transition state for the gas-phase ligand-exchange reaction SiBr4 + AlH3 → SiHBr3 + AlH2Br, singlet pathway, elementary step 1 of 2 by ωB97X-D3(BJ) -> magnitude of ν_imag 185 1/cm, Hirshfeld charge of the first reactant fragment 0.15 e